Q: What does r²SCAN give for a neutral Zn vacancy defect (site 2 of 4) in CdZnSeTe in P1, No. 1 (32 atoms/cell)?
A: The average outward displacement of the defect's nearest neighbors is -0.067 Å and the largest displacement magnitude among host-lattice atoms is 0.329 Å.

Q: What does r²SCAN give for a neutral Y vacancy defect in Y₂NiAl₄Si₂ in I4/mmm, No. 139 (36 atoms/cell)?
A: The average outward displacement of the defect's nearest neighbors is -0.040 Å and the largest displacement magnitude among host-lattice atoms is 0.083 Å.

Task: estimate the r²SCAN result for neutral antisite Sn on the Ga sublattice (site 1 of 2) in MgGa₂SnO₆ in R3, No. 146 (40 atoms/cell).
Answer: average outward displacement of the defect's nearest neighbors 0.054 Å and largest displacement magnitude among host-lattice atoms 0.090 Å

Q: What does r²SCAN give for neutral antisite Zn on the Te sublattice (site 3 of 3) in MgZn₅S₃Te₃ in P3m1, No. 156 (36 atoms/cell)?
A: The average outward displacement of the defect's nearest neighbors is -0.104 Å and the largest displacement magnitude among host-lattice atoms is 0.154 Å.

Q: What does r²SCAN give for a neutral Mn vacancy defect in FrMnSb in P4/nmm, No. 129 (24 atoms/cell)?
A: The average outward displacement of the defect's nearest neighbors is -0.072 Å and the largest displacement magnitude among host-lattice atoms is 0.171 Å.

Task: estimate the r²SCAN result for a neutral Al vacancy defect (next to 6 Al, 4 Ni and 4 Pt) in Pt₂Ni₃CuAl₆ in Amm2, No. 38 (24 atoms/cell).
Answer: average outward displacement of the defect's nearest neighbors -0.010 Å and largest displacement magnitude among host-lattice atoms 0.097 Å

Task: estimate the r²SCAN result for a neutral Pt vacancy defect (next to 2 Ag, 8 Pt and 2 Zr) in ZrPt₆Ag in P4/mmm, No. 123 (32 atoms/cell).
Answer: average outward displacement of the defect's nearest neighbors -0.047 Å and largest displacement magnitude among host-lattice atoms 0.146 Å

Task: estimate the r²SCAN result for a neutral Ta vacancy defect (site 2 of 2) in Ta₄VN₅ in P6̄m2, No. 187 (40 atoms/cell).
Answer: average outward displacement of the defect's nearest neighbors 0.066 Å and largest displacement magnitude among host-lattice atoms 0.150 Å